Simulation summary

[r²SCAN] CuAl3 (P4/mmm): bulk modulus = 107 GPa
[r2SCAN+rVV10] Cs2CuTaSe4 (P2/c): bulk modulus = 18 GPa
[r2SCAN+rVV10] Sr2BeAs2 (Pmmn): bulk modulus = 50 GPa
[r2SCAN+rVV10] LiAgSiS3 (P21/c): bulk modulus = 46 GPa